## amorphous SiO2 with 4.1 OH per nm², reaction O-H* + RuCp2 → O-Ru(C5H5)* + CpH (RuCp2 = bis(cyclopentadienyl)ruthenium) at a full inhibitor layer of bis(dimethylamino)dimethylsilane (bound by SiMe2(NMe2)2 + H* → SiC4H12N* + C2H7N; 2.1 per nm²), 1.45 nm² cell
rev-vdW-DF2//r2SCAN+rVV10 results
remark: not checked against measurements; an unconfirmed saddle; one patch of a glass that a learned potential made; the slab has a lower form
apparent activation energy relative to the separated reactants: 1.75 eV
activation barrier from the adsorbed state: 2.45 eV
increase in TS energy caused by the inhibitor, relative to the uninhibited surface, each at its best site: 1.11 eV

## bare (0001)-oriented β-Si$_3$N$_4$ surface, F atom (bonded to Si of the surface) of reacted HF (split into F (on Si) and H (on N)), coverage 0.67 per nm²
r2SCAN+rVV10 results
remark: the surface is metastable, as it has a lower form; other products may be lower
d(F–Si_surf): 1.57 angstrom
height relative to the topmost heavy atom of the surface before adsorption: 1.1 angstrom

## monoclinic hafnium(IV) oxide, Ru interstitial, net spin 0 μB at charge 0 and 1 μB at charge -1, in a metastable form at charge -1
DD-r2SCAN results
remark: one charge is never the lowest (negative U)
mass-weighted atomic displacement between the relaxed 0 and -1 charge states: 2.08 amu^½ Å
largest shift in atomic position between the relaxed 0 and -1 charge states: 0.10 angstrom

## amorphous In-Ga-O with In:Ga = 2:1, O atom (bonded to 1 In and 2 Ga; 2.91 Å from the defect) at interstitial H (charge -1; as a hydroxyl; nearest metals Ga at 2.4 Å, In at 2.7 Å, In at 2.8 Å, In at 2.8 Å and In at 3.2 Å)
r²SCAN results
remark: not checked against measurements; a learned potential made the glass; it may ionize in a larger cell; metals trap two of the electrons, and in HSE06 such forms are almost never as stable as charge +1; without the cell's charged background, about 0.2 eV higher per unit of positive charge; with the core hole its sign may differ
initial-state contribution to the O 1s binding energy shift from the average over O atoms in the defect-free film: 0.46 eV
initial-state ΔBE(O 1s) vs. the same atom without the defect: 0.16 eV

## In-Ga-Zn oxide (amorphous, 1:3:2 metal atomic ratio), Ga atom (neighbours O at 1.85, 1.88 and 1.89 Å; nearest metal Ga at 2.87 Å; 1.87 Å from the defect) with the most spin in its sphere at an O vacancy holding one H (charge 0; as H on metal; the missing O was bonded to 3 Ga; nearest metals Ga at 1.9 Å, Ga at 1.9 Å, Ga at 2.0 Å, Ga at 3.3 Å and Ga at 3.3 Å)
r²SCAN results
remark: not checked against measurements; a learned potential made the glass; it may ionize in a larger cell; this method's Ga and In couplings were 30 to 70% too small in two measured radicals; the isotropic part lacks core polarization; this form is never the stable one in HSE06
isotropic hyperfine coupling a$_{iso}$ of gallium-69: 3599 MHz
smallest-magnitude principal value of the ⁶⁹Ga hyperfine tensor: 3521 MHz
intermediate-magnitude principal value of the ⁶⁹Ga hyperfine tensor: 3523 MHz
⁶⁹Ga HFC tensor principal value of greatest magnitude: 3752 MHz

## clean Ru(0001), etch step HF(g) → F (on 3 Ru) + H (on 3 Ru) (HF breaking its H-F bond), 1.01 nm² cell
r2SCAN+rVV10 results
interatomic F-H distance in the activated complex (bond cleaved by the reaction): 1.28 angstrom
lower bound on the barrier's imaginary frequency along the reaction coordinate at the transition state: 1150 cm-1

## gas-phase reaction SiH$_2$Cl$_2$ + HN(CH$_3$)$_2$ → SiH$_2$ClN(CH$_3$)$_2$ + HCl
PBE0-D3(BJ)//ωB97X-D3(BJ) results
enthalpy of reaction at 298 K: 22.2 kJ mol⁻¹

## low-density non-crystalline InGaZnO$_4$ (mass density 4.75 g/cm³), 24 Ga atoms, defect-free, quenched sample 2
HSE06 on r2SCAN geometries results
remark: such values missed their lab check; a learned potential made the glass
overall mean magnitude of the ⁷¹Ga NMR quadrupolar coupling C_Q: 19.4 MHz

## Al-terminated θ-CuAl2(110) with one adsorbed Cl atom per cell, cut with its top layer 1.35 Å above the next (Al) layer, termination variant 1, 163 Å² surface cell
r²SCAN results
mean Al-Cl bond length at the interface with the substrate, added-atom bonds only: 2.35 angstrom

## dissociative electron attachment to gas-phase Ru(C$_2$H$_4$)(CO)$_4$ producing Ru(C$_2$H$_4$)(CO)$_3$⁻ and CO
PBE0-D3(BJ)//ωB97X-D3(BJ) results
remark: not checked against measurements
thermochemical onset at 0 K: -0.17 eV

## the reaction AlCl3* → AlCl2* + Cl* on Al/Ir-terminated IrAl(110)
optB88-vdW//rev-vdW-DF2 results
remark: the same calculation in rev-vdW-DF2 missed its lab check; the saddle is mainly another motion than the bond's breaking
barrier height from the adsorbed reactant to the transition state: 0.32 eV
transition-state energy referenced to the vapour-phase reactant: -1.75 eV

## one He atom on free-standing monolayer h-BN with a triangular nine-atom hole (six B and three N) whose 9 rim atoms each carry one H
HSE06-D3(BJ) on r2SCAN+rVV10 geometries results
remark: r2SCAN+rVV10 missed its lab check on the few such cases measured
ΔE$_{ads}$ in the physisorption well (negative when bound): -0.023 eV

## thermal ALD of MoSi2 on Si-terminated tetragonal MoSi2(112) from Mo(N(CH3)2)4, then Si3H8, doses: 10 Pa for 2 s then 100 Pa for 10 s, with 5 s purges
a mean-field microkinetic model on optB88-vdW//rev-vdW-DF2 (worse than guessing on published processes) results
remark: this model missed its lab check; growth from the precursor alone may be false; the model has no sink for the precursor's carbon, so any that stays limits growth; saturation is unsure, as dense layers rebuild the surface; unlimited, CVD-like growth from an endless supply of gas, with solid Mo2C favoured
net growth per cycle (GPC) of Mo at 400 °C: 1800 atoms/nm²
net growth per cycle (GPC) of Si at 400 °C: 3700 atoms/nm²

## Al/Ni-terminated NiAl(110) with one Ni atom 4.2 Å below the surface replaced by Pt
RPBE on rescaled rev-vdW-DF2 geometries results
remark: the same calculation in rev-vdW-DF2 missed its lab check on pure metals
energy to replace one nickel atom with platinum, using solid platinum and ferromagnetic solid nickel as reservoirs: -0.52 eV

## ScNi (Pm$\bar{3}$m), r2SCAN structure
LAK + Boltzmann transport with a constant relaxation time results
remark: the same calculation in r2SCAN missed its lab check on Hall coefficients for a constant mean free path
ordinary R$_H$ (295 K, B → 0): -0.203 ×10⁻¹⁰ m³/C

## SiO2 on relaxed Si0.75Ge0.25(001), mean line of the regular Si atoms inside the amorphous SiO2 in a stack
PBEsol ΔSCF on HSE06 geometries results
remark: one small model of the interface; the alloy is an ordered stand-in; the frozen core made Si's shifts 12% too large in test molecules; includes this model's interface dipole
ΔE$_B$(Si 2p) referenced to the average line position inside the Si$_{0.75}$Ge$_{0.25}$: 3.95 eV

## bare Cu(111), ordered monolayer of the alkyne C20H38 (R-C≡CH → RCC* + ½ H2, R = octadecyl), 3.64 molecules per nm², 1 per cell
optB88-vdW on rev-vdW-DF2 geometries results
remark: not checked against measurements; noisy by about 0.05 eV
work function of the bare surface: 5.08 eV

## elementary step SiCl$_3$N(CH$_3$)$_2$* + * → SiCl$_2$N(CH$_3$)$_2$* + Cl* on Mo$_3$Si(110) with Si termination
rev-vdW-DF2 results
remark: not checked against measurements; an adsorbed state has a lower form, perhaps behind a barrier
ΔE$_{rxn}$ (species adsorbed separately): -1.16 eV

## amorphous In-Ga-O with In:Ga = 3:1, In atom (bonded to 6 O at 2.06 to 2.28 Å), defect-free, quenched sample 2
LAK on r2SCAN geometries results
remark: such values missed their lab check, which had only other elements; a learned potential made the glass; the sign means little, as η is near 1
¹¹⁵In quadrupolar coupling constant C_Q: -220 MHz

## gas-phase reaction MoCl5 + Si(NH2)4 → Mo(NHSi(NH2)3)Cl4 + HCl, second reactant: a molecular model of an amino group; surface modeled: silicon nitride
transition-state theory with Eckart tunneling on PBE0-D3(BJ)//ωB97X-D3(BJ) (ωB97X-V for some structures) results
remark: not checked against measurements; another of the model's groups binds in the highest saddle, which may lie too low; overstated, as the saddle lies below the reactants
log10 k$_{HPL}$ at 100 °C (k in cm³/molecule/s): -13.2
log10 k$_{HPL}$ at 200 °C (k in cm³/molecule/s): -13.8
log10 k$_{HPL}$ at 300 °C (k in cm³/molecule/s): -14.2
log10 k$_{HPL}$ at 400 °C (k in cm³/molecule/s): -14.5

## amorphous In-Ga-O with In:Ga = 1:1, In atom (bonded to 6 O at 2.07 to 2.45 Å), defect-free, quenched sample 2
HSE06 on r2SCAN geometries results
remark: such values missed their lab check, which had only other elements; a learned potential made the glass
¹¹⁵In quadrupolar coupling constant C_Q: -245 MHz

## reaction cod* + O* → cyclo[CCH2CH2CHCHCH2CH2CH]* + OH* on Ir(111), cod: 1,5-cyclooctadiene
r2SCAN+rVV10//rev-vdW-DF2 results
remark: the same calculation in rev-vdW-DF2 missed its lab check
activation energy relative to the separately adsorbed reactants: 1.04 eV

## one O atom filling a single Co vacancy 3.0 Å beneath the Co/Si-terminated (100) facet of CoSi, O relaxes off the site
rev-vdW-DF2 results
remark: this method missed its lab check on pure metals; the clean slab may be magnetic; run without spin, though it may be magnetic
substitutional formation energy (O from H$_2$O(g) − H$_2$(g), Co to ferromagnetic solid Co): 2.51 eV

## gas-phase process AlCl2(OH2)⁻ → AlCl2⁻ + H2O (parent anion made up of loosely bound fragments)
ωB97M-V//ωB97X-D3(BJ) results
remark: not checked against measurements
dissociation energy D_0: 0.44 eV

## Ru$_2$Al$_3$ (I4/mmm), off-center O on the Ru site
RPBE results
remark: not checked against measurements
ΔE$_f$ relative to the most stable O site (Ru-rich limit set by E$_f$ = 0 for a native defect): 0.52 eV
ΔE$_f$ relative to the most stable O site (Al-rich limit set by E$_f$ = 0 for a native defect): 0.00 eV
formation energy relative to the most stable O site, at the midpoint of the chemical potential range: 0.00 eV

## lithium- and hafnium-codoped wurtzite AlN, with 8.33% and 16.7% of cation sites occupied, respectively, stress-free, one quasi-random Al36Hf8Li4N48 cell
r2SCAN+rVV10 results
average Born dynamical charge of N transverse to the c axis: -2.63 e
mean BEC of N along c: -2.82 e

## clean W(110), surface W atom (bonded to 10 W, and to 2 O of the adsorbate; 0.1 Å above the adsorbate-free surface's top heavy atom) beside reacted H2O2 (split into 2 × OH (on W)), coverage 0.88 per nm²
PBEsol ΔSCF on r2SCAN+rVV10 geometries results
remark: its lab check passed, but had no case like this; other products may be lower
Fermi-referenced W 4f7/2 XPS binding energy calibrated to a single measured peak: 31.55 eV
ΔBE(W 4f7/2) vs. the substrate peak: 0.16 eV

## SiCl$_2$CH$_3$ surface species on ScSi(010) with Sc and Si in the topmost layer (axis lengths c < a < b)
rev-vdW-DF2 results
remark: the program warned about an electronic state; some starts fell apart, so it may be short-lived
smallest bond length between Si of the adsorbate and Sc of the surface: 2.77 angstrom
smallest bond length between Cl of the adsorbate and Sc of the surface: 2.65 angstrom
C–H bond length in the adsorbate: 1.10 angstrom
C–Si bond length in the adsorbate: 1.90 angstrom
longest silicon-chlorine bond length in the adsorbate: 2.31 angstrom

## Si(100)-(2×1), with one OH and one H on each dimer, and every OH on the same side of the row, then modified (OH replaced by F: 3.4 per nm²), recoil ejection of F from the surface, kick along the outward normal to the F atom, which has 1 F-Si bond to the surface and is outermost, 1.18 nm² cell at 0 K
r2SCAN molecular dynamics results
remark: not checked against measurements
outward kinetic energy of escaped fluorine (estimated, 6.816 eV recoil): 0.16 eV
outward kinetic energy of escaped fluorine (estimated, 8.421 eV recoil): 2.06 eV

## the reaction NH3* → NH2* + H* on Mo(110) precovered with 5.3 Cl per nm², 1.12 nm² cell
harmonic transition-state theory on rev-vdW-DF2 results
remark: this method missed its lab check on clean surfaces' barriers; the layer rearranges into a higher form than its reference, and a lower one may exist
log10 of the rate constant of the forward reaction in s⁻¹ at 200 °C: 4.0
log10 of the rate constant of the forward reaction in s⁻¹ at 300 °C: 5.5
log10 of the rate constant of the forward reaction in s⁻¹ at 400 °C: 6.5
log10 of the reverse rate constant in s⁻¹ at 300 °C, per site at unit coverages: 0.3

## the reaction SiI3N(C(CH3)(NCH3))(CH3)* → SiI2N(C(CH3)(NCH3))(CH3)* + I* on Si-terminated MnP-type RhSi(011) (axes b < a < c)
r2SCAN+rVV10//rev-vdW-DF2 results
remark: not checked against measurements; a lower, chelated state may have been missed
ΔE$_{rxn}$ (species adsorbed separately): -2.12 eV

## free-standing α-Al$_2$O$_3$(0001) thin film (corundum, R$\bar{3}$c, 8 cation layers), indexed on a 4.8 × 4.8 × 13.0 Å cell, bare
r2SCAN on r2SCAN+rVV10 geometries results
remark: not checked against measurements
E$_{surf}$ (mean of both faces): 1.92 J/m2
energy relative to the bulk α (corundum, R-3c) phase: 292.4 meV per cation
absolute electrostatic potential energy difference between the vacuum regions on either side of the slab: 0.00 eV